K3MoO4 (Pmn21) by r²SCAN+U => E_form -1.95 eV atom⁻¹
TiNb3Mo4 (No. 47) by DFT (r2SCAN) => width of the hyperbolic region 0.00 eV, average imaginary part of the interband relative permittivity (800–2500 nm) 42
LiGdPdSn (No. 216) by DFT (r2SCAN) => E_form -0.81 eV atom⁻¹
CdSn2Br6 (No. 166) by r²SCAN+rVV10 => V/N 31.9 Å^3/atom